Relaxed structures from a DFT study of interstitial H near the interface of Al2O3 on Si(001)

They can include metastable forms and reference structures, such as a clean host or a free molecule. Learned potentials proposed many of the starting structures, and made any amorphous part.

A periodic cell (Al54H5O93Si104, charge -1), relaxed in r2SCAN:
256
Lattice="10.8885 0 0 0 10.8885 0 0.0498 0.3116 31.9149" pbc="T T T"
O 1.438 4.247 0.038
O 4.025 7.097 0.106
Si 0.229 5.304 0.535
Si 5.098 5.928 0.541
Si 5.995 10.437 0.504
Si 8.365 2.585 0.558
Si 7.724 8.77 0.648
Si 10.689 0.444 0.691
Si 2.552 3.197 0.705
Si 3.038 8.259 0.724
Si 6.856 1.347 1.848
Si 1.372 6.972 1.814
Si 6.79 6.982 1.848
Si 9.553 4.175 1.881
Si 9.482 9.705 1.889
Si 1.42 1.558 1.966
Si 4.093 4.352 1.989
Si 4.302 9.687 2.009
Si 2.829 0.164 3.242
Si 5.502 2.85 3.159
Si 8.189 5.599 3.169
Si 0.022 8.326 3.18
Si 10.882 2.865 3.329
Si 2.696 5.67 3.32
Si 8.195 0.147 3.357
Si 5.53 8.278 3.384
Si 4.139 1.551 4.605
Si 6.839 4.23 4.553
Si 1.367 4.26 4.649
Si 9.538 6.973 4.562
Si 1.401 9.688 4.561
Si 9.55 1.514 4.693
Si 4.09 6.971 4.685
Si 6.866 9.655 4.715
Si 0.055 0.14 5.976
Si 5.472 0.173 5.992
Si 2.753 2.888 5.973
Si 8.176 2.905 5.986
Si 5.475 5.574 5.961
Si 10.887 5.632 5.966
Si 8.23 8.296 6.019
Si 2.731 8.352 5.989
Si 1.398 1.516 7.345
Si 4.112 4.238 7.335
Si 9.542 4.267 7.339
Si 6.832 6.939 7.347
Si 1.37 6.982 7.338
Si 6.83 1.535 7.359
Si 4.095 9.703 7.351
Si 9.587 9.68 7.352
Si 2.74 0.157 8.723
Si 8.215 0.164 8.695
Si 0.015 2.89 8.685
Si 5.459 2.893 8.707
Si 2.74 5.606 8.673
Si 8.194 5.605 8.721
Si 0.039 8.341 8.72
Si 5.465 8.325 8.691
Si 1.382 4.247 10.044
Si 4.084 6.963 10.042
Si 6.848 9.686 10.047
Si 4.103 1.525 10.056
Si 9.545 1.544 10.076
Si 6.831 4.24 10.065
Si 9.547 7 10.06
Si 1.373 9.696 10.102
Si 5.506 0.192 11.384
Si 2.723 2.863 11.397
Si 8.153 2.872 11.438
Si 0.024 5.628 11.382
Si 5.493 5.641 11.393
Si 2.736 8.308 11.416
Si 8.195 8.343 11.433
Si 10.894 0.186 11.46
Si 4.155 4.195 12.677
Si 9.518 4.293 12.717
Si 4.156 9.689 12.681
Si 1.39 1.539 12.83
Si 1.378 6.939 12.794
Si 6.855 6.99 12.806
Si 9.501 9.717 12.835
Si 6.823 1.504 12.859
Si 2.831 5.531 13.997
Si 10.824 2.957 14.066
Si 8.169 5.582 14.139
Si 10.888 8.347 14.11
Si 5.527 8.44 14.089
Si 2.838 11.001 14.055
Si 5.435 2.887 14.162
Si 8.14 0.158 14.291
Si 1.514 4.128 15.34
Si 4.156 6.988 15.25
Si 9.184 7.314 15.327
Si 1.439 9.681 15.387
Si 4.078 1.498 15.546
Si 9.489 1.677 15.534
Si 6.813 4.214 15.543
Si 6.716 9.717 15.725
Si 0.453 0.61 16.432
H 10.221 6.191 16.385
Si 2.165 2.258 16.573
Si 2.688 8.138 16.611
Si 5.671 5.919 16.653
Si 0.71 5.674 16.828
Si 7.953 2.754 17.042
Si 7.866 8.162 17.046
Si 5.572 0.474 17.078
O 1.597 7.007 17.176
O 6.813 6.912 17.365
O 6.96 1.41 17.519
H 4.85 5.371 17.756
O 3.607 8.713 17.802
H 0.147 0.311 17.864
O 2.239 2.331 18.25
O 0.549 4.983 18.29
O 8.511 8.749 18.408
O 8.274 3.356 18.489
O 5.205 0.385 18.737
Al 1.645 0.822 19.279
Al 1.174 3.577 19.298
O 1.546 9.995 19.304
Al 7.039 0.893 19.389
Al 3.743 8.281 19.461
O 8.803 0.611 19.607
O 2.601 4.645 19.627
O 5.439 7.617 19.631
O 0.389 2.028 19.712
O 5.529 4.669 19.846
Al 1.229 6.009 19.806
O 7.969 5.625 19.874
Al 8.664 9.644 19.933
Al 6.31 6.176 20.019
O 2.289 7.453 20.034
Al 7.608 3.786 20.146
O 10.74 7.167 20.13
O 6.601 2.27 20.347
O 6.922 10.176 20.332
Al 4.474 0.215 20.417
Al 0.886 8.754 20.367
O 2.921 1.041 20.519
Al 9.852 1.609 20.63
Al 4.002 4.408 20.597
O 0.394 4.63 20.645
Al 9.149 6.646 20.716
O 4.303 9.41 20.713
O 10.194 9.609 20.805
Al 6.037 8.726 20.98
O 8.098 8.112 21.097
O 9.086 3.142 21.165
O 4.183 3.017 21.651
O 6.145 6.593 21.795
O 5.237 0.719 21.959
O 3.458 5.475 22.02
O 10.619 0.92 22.055
Al 2.876 1.864 22.085
Al 5.888 2.48 22.09
O 6.954 4.041 22.08
O 1.399 9.193 22.123
Al 10.45 4.441 22.161
O 9.117 5.698 22.246
O 1.587 3.06 22.427
Al 10.666 10.024 22.519
Al 4.69 6.462 22.762
O 6.239 9.126 22.753
O 7.396 1.654 22.934
Al 8.228 8.436 22.898
Al 6.69 10.918 22.927
Al 8.356 3.106 22.976
Al 2.209 4.619 22.974
O 0.755 5.584 23.084
Al 7.248 5.566 23.105
O 10.018 8.291 23.184
O 2.219 0.836 23.345
O 4.007 7.959 23.268
O 8.372 10.204 23.272
O 10.102 3.164 23.447
Al 2.45 8.762 23.422
Al 0.468 1.805 23.5
O 5.322 2.721 23.993
O 5.517 5.569 24.008
Al 0.042 6.98 23.954
O 7.682 7.14 23.97
O 7.986 4.34 24.318
Al 5.004 9.164 24.294
O 10.783 10.797 24.254
O 3.024 4.127 24.442
O 5.753 10.814 24.521
O 1.487 7.831 24.583
Al 4.782 4.201 24.722
O 3.222 9.723 24.77
Al 9.167 10.473 24.85
Al 2.163 0.432 25.104
Al 5.097 1.411 25.11
O 1.068 2.049 25.291
O 10.271 6.16 25.37
Al 8.895 5.059 25.603
O 3.467 1.563 25.717
Al 7.426 7.67 25.655
O 5.737 8.276 25.658
O 8.58 9.037 25.717
Al 2.337 3.157 25.857
O 8.581 0.601 26.197
Al 2.038 8.445 26.198
O 4.517 4.337 26.501
O 7.739 6.089 26.456
O 1.452 10.223 26.453
O 5.896 2.008 26.583
O 1.868 4.91 26.555
O 9.897 4.22 26.819
O 3.498 7.429 26.767
Al 0.306 5.75 26.922
Al 3.41 5.696 27.069
Al 7.38 1.367 27.189
O 0.832 7.524 27.188
Al 5.207 8.103 27.427
Al 8.248 9.748 27.377
O 2.747 2.891 27.744
Al 4.744 2.86 27.691
O 7.27 8.285 27.695
Al 0.425 10.86 27.758
Al 9.694 2.979 28.003
O 9.956 9.72 27.972
O 7.982 2.652 28.181
Al 7.634 6.586 28.18
O 7.073 10.886 28.23
O 10.63 1.518 28.344
O 5.675 6.538 28.275
O 4.701 9.427 28.376
O 9.462 6.881 28.523
Al 10.668 8.129 28.487
O 0.538 5.229 28.69
O 4.443 1.351 28.783
Al 1.923 4.192 28.886
O 3.334 5.275 28.853
O 1.811 10.939 28.946
Al 2.714 1.54 28.961
O 5.619 3.775 28.966
Al 5.468 10.752 29.128
O 7.978 5.226 29.303
Al 5.018 5.398 29.429
Al 7.301 3.638 29.536
Al 9.832 5.411 29.624
O 9.922 3.518 29.689
O 1.655 2.691 29.902
O 0.582 8.578 29.895
Al 10.858 2.077 30.198
Al 1.406 9.944 30.391
O 5.706 10.918 30.845
O 0.392 0.429 31.039
O 5.531 5.559 31.046
O 7.541 3.158 31.155
O 10.296 6.027 31.17
H 8.186 8.706 31.174
H 3.418 2.884 31.541
O 2.633 9.626 31.506
O 9.786 1.992 31.885

A periodic cell (Al54H5O93Si104, net moment 1 μB), relaxed in r2SCAN:
256
Lattice="10.8885 0 0 0 10.8885 0 0.0498 0.3116 31.9149" pbc="T T T"
O 1.437 4.207 0.051
O 4.01 7.062 0.118
Si 0.229 5.269 0.545
Si 5.09 5.897 0.543
Si 5.982 10.408 0.508
Si 8.353 2.56 0.552
Si 10.682 0.423 0.685
Si 2.545 3.154 0.728
Si 3.023 8.229 0.729
Si 7.709 8.734 0.658
Si 1.366 6.934 1.831
Si 6.85 1.313 1.851
Si 9.545 4.139 1.889
Si 6.779 6.944 1.866
Si 9.477 9.67 1.889
Si 1.405 1.518 1.987
Si 4.092 4.312 1.998
Si 4.29 9.649 2.02
Si 5.493 2.803 3.175
Si 8.179 5.553 3.188
Si 0.007 8.28 3.195
Si 2.814 0.115 3.263
Si 10.866 2.823 3.348
Si 2.689 5.624 3.334
Si 8.184 0.103 3.363
Si 5.512 8.235 3.401
Si 4.131 1.498 4.627
Si 6.832 4.175 4.576
Si 9.532 6.919 4.59
Si 1.389 9.63 4.586
Si 9.539 1.461 4.712
Si 1.361 4.21 4.669
Si 4.079 6.918 4.708
Si 6.858 9.607 4.731
Si 0.039 0.08 6
Si 5.462 0.114 6.022
Si 2.742 2.83 5.998
Si 8.163 2.843 6.017
Si 5.462 5.514 5.985
Si 10.882 5.568 6.004
Si 8.215 8.24 6.044
Si 2.713 8.286 6.022
Si 1.387 1.45 7.37
Si 6.821 1.47 7.397
Si 4.104 4.174 7.365
Si 9.536 4.196 7.378
Si 1.362 6.911 7.391
Si 6.818 6.874 7.373
Si 4.084 9.633 7.38
Si 9.575 9.618 7.382
Si 8.199 0.087 8.738
Si 5.444 2.824 8.745
Si 10.892 2.804 8.728
Si 2.742 5.526 8.728
Si 8.178 5.536 8.749
Si 5.449 8.249 8.726
Si 2.723 10.972 8.748
Si 0.014 8.269 8.762
Si 4.091 1.439 10.087
Si 9.545 1.441 10.133
Si 1.375 4.155 10.089
Si 6.824 4.171 10.106
Si 4.098 6.88 10.107
Si 9.517 6.926 10.108
Si 1.363 9.618 10.138
Si 6.827 9.605 10.091
Si 2.707 2.748 11.444
Si 10.899 5.553 11.404
Si 5.479 10.991 11.428
Si 8.143 2.786 11.476
Si 5.504 5.551 11.47
Si 2.72 8.228 11.463
Si 8.152 8.257 11.502
Si 10.887 10.96 11.527
Si 4.146 4.092 12.705
Si 9.513 4.219 12.735
Si 4.13 9.608 12.743
Si 1.34 6.867 12.827
Si 1.386 1.408 12.899
Si 6.805 1.409 12.884
Si 6.822 6.913 12.926
Si 9.48 9.614 12.905
Si 2.805 5.444 13.984
Si 10.827 2.873 14.076
Si 5.414 2.778 14.192
Si 8.221 5.5 14.223
Si 10.834 8.197 14.216
Si 5.428 8.347 14.21
Si 2.802 10.849 14.182
Si 8.118 10.971 14.327
Si 1.474 4.116 15.344
Si 4.038 6.847 15.356
Si 9.496 1.593 15.544
Si 6.802 4.132 15.534
Si 1.361 9.515 15.535
Si 4.077 1.395 15.602
Si 9.506 6.871 15.701
Si 6.718 9.635 15.783
Si 0.444 0.542 16.492
Si 2.147 2.226 16.581
Si 0.368 5.626 16.688
Si 5.652 5.808 16.668
Si 2.498 7.865 16.793
Si 7.982 2.711 17.01
Si 5.612 0.446 17.131
Si 7.9 8.029 17.076
O 6.783 6.818 17.401
O 6.981 1.423 17.57
O 1.401 6.678 17.588
H 4.861 5.192 17.744
H 0.084 0.331 17.927
O 10.847 4.447 17.892
O 3.511 8.502 17.857
H 9.877 4.216 18.103
O 2.217 2.397 18.254
O 8.451 3.435 18.399
O 8.492 8.713 18.42
O 5.22 0.398 18.788
Al 1.072 3.64 19.248
Al 1.662 0.892 19.269
O 1.616 10.064 19.292
Al 7.052 0.91 19.432
O 2.469 4.792 19.476
Al 3.788 8.336 19.535
O 8.822 0.646 19.582
O 5.496 7.719 19.625
O 0.397 2.066 19.747
Al 1.279 6.248 19.692
O 5.425 4.818 19.793
O 8.005 5.656 19.831
Al 8.699 9.647 19.923
Al 6.338 6.236 19.973
O 10.765 7.351 20.042
Al 7.753 3.832 20.132
O 2.336 7.581 20.182
O 6.675 2.385 20.27
O 0.197 4.885 20.335
Al 0.923 8.892 20.404
O 6.989 10.206 20.363
Al 4.447 0.283 20.464
O 2.899 1.108 20.544
Al 3.904 4.516 20.498
Al 9.871 1.585 20.65
Al 9.241 6.652 20.681
O 4.339 9.476 20.768
O 10.227 9.736 20.803
Al 6.084 8.773 20.994
O 9.193 3.183 21.136
O 8.188 8.136 21.09
O 4.17 3.113 21.563
O 6.207 6.678 21.759
O 5.338 0.812 21.899
O 3.495 5.6 21.932
Al 2.732 2.107 21.993
Al 5.912 2.583 22.027
O 1.551 3.443 22.024
O 7.022 4.115 22.004
Al 10.618 4.446 22.032
O 10.583 0.979 22.123
O 9.196 5.703 22.205
O 1.408 9.339 22.157
Al 10.634 10.082 22.547
Al 4.747 6.532 22.714
O 6.293 9.192 22.75
O 7.475 1.741 22.872
Al 8.439 3.196 22.936
Al 2.256 4.795 22.909
Al 8.264 8.473 22.881
Al 6.763 11.006 22.878
O 0.805 5.739 22.961
Al 7.302 5.617 23.059
O 10.053 8.357 23.194
O 8.434 10.255 23.234
O 2.101 1.196 23.35
O 4.047 8.001 23.276
O 10.197 3.239 23.441
Al 2.498 8.826 23.396
Al 0.324 1.747 23.676
O 5.356 2.789 23.92
O 5.538 5.598 23.948
Al 0.079 7.041 23.938
O 7.714 7.177 23.949
Al 5.052 9.263 24.243
O 3 4.13 24.339
O 8.022 4.389 24.273
O 10.756 10.876 24.309
O 3.298 9.956 24.539
O 5.851 10.9 24.488
O 1.533 7.913 24.582
Al 4.766 4.245 24.657
Al 9.13 10.512 24.861
Al 2.237 0.523 25.074
Al 5.154 1.488 25.054
O 10.316 6.175 25.33
O 1.049 2.064 25.424
Al 8.918 5.099 25.57
Al 7.416 7.702 25.634
O 5.735 8.343 25.631
O 3.518 1.663 25.671
O 8.561 9.074 25.701
Al 2.348 3.218 25.848
O 8.578 0.645 26.195
Al 1.994 8.428 26.246
O 4.486 4.365 26.437
O 7.758 6.124 26.428
O 1.54 10.231 26.415
O 1.885 4.96 26.488
O 5.92 2.065 26.55
O 9.897 4.248 26.802
O 3.49 7.47 26.753
Al 0.312 5.74 26.905
Al 3.415 5.73 27.058
Al 7.377 1.398 27.191
O 0.803 7.52 27.194
Al 5.215 8.139 27.408
Al 8.249 9.774 27.374
O 2.759 2.931 27.744
Al 4.74 2.883 27.654
O 7.272 8.304 27.68
Al 0.463 10.888 27.709
O 9.981 9.743 27.919
Al 9.709 2.995 27.99
O 7.996 2.671 28.181
O 5.668 6.554 28.237
Al 7.639 6.598 28.163
O 7.073 10.908 28.222
O 10.643 1.529 28.331
O 4.703 9.447 28.371
O 9.454 6.897 28.536
Al 10.648 8.15 28.488
O 0.548 5.224 28.667
O 4.455 1.369 28.753
O 3.334 5.306 28.838
Al 2.726 1.559 28.948
O 5.618 3.8 28.928
Al 1.937 4.204 28.924
O 1.827 10.951 28.927
Al 5.469 10.769 29.128
O 7.976 5.235 29.289
Al 5.023 5.42 29.411
Al 7.295 3.649 29.53
Al 9.835 5.415 29.621
O 9.935 3.525 29.683
O 1.666 2.691 29.904
O 0.576 8.597 29.882
Al 10.862 2.075 30.189
Al 1.419 9.953 30.378
O 5.693 10.913 30.849
O 0.407 0.432 31.033
O 5.528 5.555 31.033
O 7.538 3.156 31.147
O 10.315 6.007 31.171
H 8.169 8.66 31.186
O 2.624 9.595 31.508
H 3.41 2.829 31.567
O 9.775 1.969 31.878

A periodic cell (Al54H5O93Si104, net moment 1 μB), relaxed in r2SCAN:
256
Lattice="10.8885 0 0 0 10.8885 0 0.0498 0.3116 31.9149" pbc="T T T"
O 1.468 4.247 0.017
O 4.045 7.086 0.106
Si 0.248 5.29 0.529
Si 5.116 5.914 0.537
Si 6.008 10.427 0.501
Si 8.37 2.572 0.556
Si 7.741 8.76 0.646
Si 10.7 0.429 0.694
Si 2.572 3.189 0.699
Si 3.051 8.249 0.71
Si 1.392 6.958 1.811
Si 6.814 6.968 1.846
Si 6.871 1.332 1.852
Si 9.576 4.157 1.878
Si 9.499 9.688 1.895
Si 1.439 1.548 1.961
Si 4.114 4.338 1.99
Si 4.315 9.673 2.004
Si 2.85 0.153 3.242
Si 5.523 2.836 3.164
Si 8.217 5.585 3.17
Si 0.045 8.308 3.183
Si 0.016 2.851 3.331
Si 2.718 5.658 3.32
Si 8.214 0.132 3.36
Si 5.549 8.264 3.38
Si 4.165 1.533 4.611
Si 6.869 4.212 4.556
Si 9.57 6.951 4.573
Si 1.428 9.669 4.563
Si 9.577 1.496 4.696
Si 1.394 4.244 4.653
Si 4.117 6.954 4.687
Si 6.89 9.636 4.719
Si 0.084 0.121 5.979
Si 5.501 0.154 6.004
Si 2.782 2.872 5.979
Si 8.206 2.886 5.995
Si 0.034 5.608 5.986
Si 5.505 5.556 5.963
Si 2.76 8.333 5.997
Si 8.259 8.277 6.025
Si 1.428 1.494 7.348
Si 4.147 4.219 7.341
Si 6.864 1.513 7.371
Si 9.576 4.24 7.356
Si 6.863 6.916 7.351
Si 1.412 6.959 7.359
Si 4.126 9.679 7.361
Si 9.622 9.661 7.357
Si 2.771 0.137 8.727
Si 8.25 0.137 8.706
Si 0.052 2.857 8.702
Si 5.491 2.874 8.716
Si 2.793 5.584 8.698
Si 8.226 5.584 8.729
Si 0.073 8.32 8.731
Si 5.502 8.3 8.701
Si 4.138 1.499 10.062
Si 9.59 1.497 10.1
Si 1.426 4.218 10.052
Si 6.866 4.22 10.081
Si 4.155 6.933 10.081
Si 9.581 6.978 10.07
Si 1.416 9.67 10.114
Si 6.883 9.658 10.06
Si 5.54 0.166 11.39
Si 2.763 2.833 11.409
Si 8.188 2.84 11.445
Si 0.067 5.61 11.376
Si 2.79 8.289 11.434
Si 0.052 0.14 11.486
Si 5.557 5.605 11.45
Si 8.225 8.312 11.455
Si 4.194 4.162 12.703
Si 9.557 4.276 12.696
Si 4.208 9.674 12.71
Si 1.428 1.503 12.84
Si 1.411 6.926 12.786
Si 6.845 1.477 12.861
Si 6.917 6.958 12.877
Si 9.533 9.684 12.858
Si 10.858 2.933 14.038
Si 2.854 5.514 13.99
Si 0.027 8.287 14.139
Si 5.549 8.404 14.139
Si 2.873 10.975 14.087
Si 5.472 2.852 14.19
Si 8.28 5.538 14.204
Si 8.172 0.151 14.289
Si 1.477 4.174 15.322
Si 4.163 6.943 15.288
Si 1.456 9.647 15.403
Si 9.522 1.663 15.52
Si 4.106 1.475 15.58
Si 6.867 4.176 15.563
Si 9.639 6.914 15.604
Si 6.775 9.713 15.752
Si 0.485 0.606 16.41
Si 2.158 2.294 16.549
Si 2.672 8.09 16.64
Si 0.534 5.781 16.681
Si 5.725 5.889 16.655
Si 8.003 8.045 16.89
Si 5.59 0.46 17.117
Si 8.005 2.706 17.059
O 6.886 6.915 17.321
O 1.584 6.959 17.27
O 6.991 1.374 17.554
H 0.123 0.367 17.845
H 4.961 5.35 17.794
O 3.59 8.693 17.816
O 0.347 5.01 18.124
O 2.143 2.441 18.226
O 8.776 8.629 18.359
O 8.393 3.293 18.498
H 9.575 8.066 18.608
O 5.163 0.431 18.762
Al 1.589 0.929 19.235
Al 0.971 3.681 19.189
O 1.505 10.102 19.26
Al 7.012 0.874 19.419
Al 3.728 8.263 19.469
Al 1.107 6.166 19.556
O 8.777 0.575 19.682
O 0.318 2.115 19.723
O 2.346 4.74 19.659
O 5.411 7.591 19.651
O 5.309 4.752 19.839
O 10.614 7.373 19.762
O 7.927 5.555 19.867
O 2.209 7.529 20.03
Al 8.659 9.603 20.03
Al 6.269 6.128 20.08
Al 7.733 3.736 20.152
O 6.915 10.061 20.176
O 6.621 2.319 20.308
Al 0.895 8.868 20.338
Al 4.368 0.258 20.426
O 2.825 1.104 20.527
O 10.856 5.017 20.503
Al 3.814 4.476 20.588
Al 9.842 1.575 20.678
Al 9.312 6.396 20.66
O 4.256 9.436 20.688
O 10.213 9.655 20.832
Al 5.976 8.734 20.955
O 8.196 8.046 21.051
O 9.137 3.125 21.215
O 4.088 3.06 21.633
O 6.167 6.614 21.818
O 5.304 0.736 21.862
Al 2.635 2.069 22.003
Al 5.849 2.524 22.047
O 3.437 5.572 22.014
O 10.606 0.928 22.108
O 1.447 3.409 22.095
O 6.954 4.05 22.056
O 1.407 9.263 22.128
Al 10.557 4.392 22.164
O 9.102 5.648 22.297
Al 10.649 10.027 22.55
O 6.209 9.164 22.697
Al 4.712 6.481 22.777
Al 8.265 8.381 22.837
O 7.415 1.67 22.913
Al 6.699 10.946 22.902
Al 8.359 3.134 22.994
Al 2.198 4.752 22.971
Al 7.271 5.567 23.096
O 0.741 5.676 23.079
O 10.043 8.31 23.202
O 8.368 10.172 23.217
O 4.009 7.96 23.295
O 2.063 1.141 23.372
Al 2.464 8.784 23.409
O 10.116 3.152 23.521
Al 0.283 1.687 23.706
O 5.312 2.728 23.945
O 5.501 5.553 24.009
Al 0.043 7.016 24.003
O 7.666 7.156 23.958
Al 5.011 9.216 24.249
O 7.966 4.337 24.331
O 10.7 10.824 24.299
O 2.962 4.065 24.377
O 3.265 9.916 24.55
O 5.805 10.846 24.504
O 1.501 7.891 24.609
Al 4.73 4.186 24.687
Al 9.07 10.462 24.841
Al 2.22 0.484 25.098
Al 5.121 1.436 25.085
O 10.258 6.17 25.387
O 1.019 2.005 25.453
Al 8.876 5.066 25.609
Al 7.384 7.674 25.64
O 5.704 8.313 25.642
O 3.49 1.615 25.71
O 8.536 9.036 25.716
Al 2.306 3.176 25.884
O 8.541 0.611 26.179
Al 1.974 8.402 26.27
O 7.716 6.101 26.447
O 1.509 10.199 26.422
O 4.456 4.327 26.466
O 1.851 4.938 26.502
O 5.894 2.032 26.568
O 9.876 4.224 26.827
O 3.466 7.44 26.772
Al 0.283 5.721 26.938
Al 3.384 5.698 27.076
Al 7.361 1.374 27.193
O 0.787 7.499 27.223
Al 5.192 8.115 27.423
Al 8.226 9.745 27.381
Al 4.716 2.857 27.673
O 7.242 8.285 27.7
Al 0.434 10.869 27.71
O 2.721 2.909 27.767
O 9.956 9.722 27.932
Al 9.686 2.972 28.01
O 7.973 2.646 28.19
Al 7.612 6.581 28.178
O 7.056 10.886 28.226
O 10.616 1.505 28.346
O 5.644 6.532 28.253
O 4.68 9.43 28.379
O 9.433 6.876 28.542
Al 10.625 8.133 28.51
O 0.531 5.205 28.693
O 4.427 1.347 28.766
O 5.597 3.774 28.947
O 3.313 5.28 28.86
O 1.799 10.928 28.924
Al 2.699 1.533 28.962
Al 1.914 4.183 28.966
Al 5.453 10.751 29.131
O 7.958 5.214 29.297
Al 5.003 5.397 29.423
Al 7.276 3.629 29.539
Al 9.813 5.397 29.632
O 9.917 3.507 29.696
O 1.646 2.662 29.932
O 0.551 8.578 29.908
Al 10.841 2.052 30.201
Al 1.404 9.935 30.38
O 5.707 10.921 30.845
O 0.398 0.413 31.041
O 5.537 5.548 31.035
O 7.54 3.151 31.157
O 10.304 6.011 31.17
H 8.21 8.697 31.174
H 3.447 2.884 31.534
O 2.644 9.603 31.481
O 9.787 1.971 31.886
